Computed values

At the DFT (r2SCAN) level, an O atom (bonded to 2 In, 1 Ga and 1 Zn; 2.95 Å from the defect) at an O vacancy holding one H (charge +1; as H on metal; the missing O was bonded to 1 In, 1 Ga and 1 Zn; nearest metals Ga at 1.7 Å, Zn at 2.1 Å, In at 2.3 Å, Zn at 2.8 Å and Zn at 3.0 Å) in amorphous InGaZnO4 (remark: not checked against measurements; a learned potential made the glass; without the cell's charged background, about 0.2 eV higher per unit of positive charge; with the core hole its sign may differ) shows an initial-state ΔBE(O 1s) vs. the O mean in the defect-free film of 0.00 eV and an initial-state chemical shift of the O 1s XPS binding energy from the same atom's defect-free value of -0.25 eV.

At the DFT (r2SCAN) level, an O atom (bonded to 2 In and 1 Zn; 3.88 Å from the defect) at an O vacancy holding one H (charge -1; as H on metal; the missing O was bonded to 1 In, 1 Ga and 2 Zn; nearest metals Ga at 1.7 Å, Zn at 2.1 Å, In at 2.5 Å, Zn at 2.9 Å and Zn at 3.5 Å) in non-crystalline In–Ga–Zn oxide with [In]:[Ga]:[Zn] = 4:2:3 (remark: not checked against measurements; a learned potential made the glass; it may ionize in a larger cell; metals trap two of the electrons, and in HSE06 such forms are almost never as stable as charge +1; without the cell's charged background, about 0.2 eV higher per unit of positive charge; with the core hole its sign may differ) shows an initial-state ΔBE(O 1s) vs. the O mean in the defect-free film of -0.30 eV and an initial-state chemical shift of the O 1s XPS binding energy from the same atom's defect-free value of -0.01 eV.